Crystal	Case	Method	Remark	Result
α-cristobalite SiO2(101) with 4.9 single Si-OH groups per nm²	reaction O-H* + Sn(NMe2)4 → O-Sn(NMe2)3* + HNMe2 (first ligand exchange), 1.63 nm² cell	HSE06-D3(BJ)//r2SCAN+rVV10	not checked against measurements	reactant adsorption energy (negative if bound) -1.42 eV; E(separated products) − E(separated reactants) -1.54 eV; pre-desorption reaction energy, from separated reactants to adsorbed products -2.04 eV; desorption energy of the volatile product 0.50 eV
Si(100)-(2×1), with one F on each dimer atom	etch step (*Si)SiF3 + HF(g) → *SiH + SiF4(g) (HF breaking the last Si-Si back bond; once the site has reacted with 2 F2), 1.18 nm² cell	HSE06-D3(BJ)//r2SCAN+rVV10	not checked against measurements	reactant adsorption energy before reaction (negative means binding) -0.19 eV; energy of reaction between the separated reactants and the separated products -1.43 eV; energy of the adsorbed product state with respect to the separated reactants -1.77 eV; energy to desorb the gaseous product 0.34 eV